Compound & Space group & Method & Total magnetic moment per atom [μB/atom] \\
\hline
In4Sn3O12 & P-1 & r²SCAN & 0.0 \\
HgZnTe$_2$ & P-4m2 & PBEsol & 0.0 \\
CaMgPt2P2 & Pmc21 & r²SCAN & 0.0 \\
HfCuGe & P-62m & r²SCAN & 0.0 \\